[r2SCAN+SOC] C49 TiSi2 (Cmcm), Sb substituting for Si (12-fold site), 1 in 36: D(E) averaged from about 0.4 eV below to about 0.4 eV above EF = 0.288 states/eV per atom
[PBEsol] Sc4ZrRh5 (P4/mmm): D(E) averaged from about 0.4 eV below to about 0.4 eV above EF = 0.569 states/eV per atom
[r2SCAN] CGe5Si5Sn (No. 25), neutral point defect V_Si (site 2 of 5), 48-atom host supercell: D(E) averaged from about 0.4 eV below to about 0.4 eV above EF = 0.180 states/eV per atom
[HSE06] CoTa2 (No. 140): D(E) averaged from about 0.4 eV below to about 0.4 eV above EF = 0.655 states/eV per atom